Simulation summary

LAK on r2SCAN geometries predicts that an O atom (neighbours Ga at 1.82 Å (which has 4 O), Zn at 1.94 Å (4 O), In at 2.07 Å (4 O); 3.28 Å from the defect) at an O vacancy (charge +1; the missing O was bonded to 2 In and 1 Ga; nearest metals Ga at 1.9 Å, In at 1.9 Å, In at 2.5 Å, Zn at 3.2 Å and In at 3.5 Å) in amorphous InGaZnO4 of low density (5.53 g/cm³) (remark: a learned potential made the glass; this form is never the stable one in HSE06) has a s-projected atomic spin population (PAW sphere) of 0.004 electrons and a p-electron spin moment of the atom within its PAW sphere of 0.049 electrons.